First-principles data

ordered Ga<sub>0.5</sub>Al<sub>0.5</sub>As<sub>0.5</sub>Sb<sub>0.5</sub> (space group R3m) was studied in r2SCAN+D3(BJ), where its calculated smallest direct gap equals 0.962 eV.
Within PBE0, TiSi2O6 (space group C2) (-1.6% biaxial strain in the (001) plane) is found to have a calculated smallest direct gap of 6.941 eV.